Computed values

Sn6SiS4O4 [F-43m] / DFT-LDA (remark: doubtful: it includes the strain energy of another functional's geometry) / mixing energy relative to Sn6SiO8 and Sn6SiS8 in the F-43m structure 61.47 meV/atom